DFT results

formula; case; functional; remark; isotropic ²⁷Al hyperfine coupling a [MHz]; axial ²⁷Al hyperfine coupling b (A∥ = a + 2b) [MHz]
w-aluminum nitride; (Hf_Al–O_N) defect complex, charge +1, spin 1/2, about C1 symmetry, nucleus: Al with 3 N at 1.89 to 1.90 Å and 1 O at 2.02 Å, 2.97 Å from the atom with the most spin; r2SCAN on HSE06 geometries; the isotropic part lacks core polarization; 90.9; 14.1
α-alumina; (Zn_Al–V_O) defect complex, charge +2, spin 1/2, about C1 symmetry, nucleus: Al with 6 O at 1.84 to 2.00 Å, 1.87 Å from the atom with the most spin; PBEsol on HSE06 geometries; the isotropic part lacks core polarization; -8.18; -0.42
monoclinic zirconia; (Al_Zr–N_O) defect complex, charge -1, spin 1/2, on the O site with 3 Zr at a mean 2.09 Å, about C1 symmetry, nucleus: Al with 5 O at 1.86 to 2.10 Å and 1 N at 2.00 Å, part of the defect, 2.0 Å from the atom with the most spin; DD-PBE0 on HSE06 geometries; "this charge is never the stable one; the isotropic part lacks core polarization"; -32.6; 0.62